Calculated properties

Within r²SCAN, Pd6PtIn (C2/m) is found to have a resistivity times mean free path along worst axis of 15.0 ×10⁻¹⁶ Ω m².
Within r²SCAN, Sr$_{2}$Au$_{4}$ZnSi$_{3}$ (strontium gold zinc silicide) (P-4m2) is found to have a resistivity times mean free path along worst axis of 18.5 ×10⁻¹⁶ Ω m².
Within r²SCAN, Sc$_{2}$HfNbN$_{4}$ (scandium hafnium niobium nitride) (P2/m) is found to have a resistivity times mean free path along worst axis of 13.9 ×10⁻¹⁶ Ω m².
Within r²SCAN, intermetallic BaSr$_{6}$Mg (Amm2) is found to have a resistivity times mean free path along worst axis of 96.5 ×10⁻¹⁶ Ω m² and a spin polarisation of current of 13 %.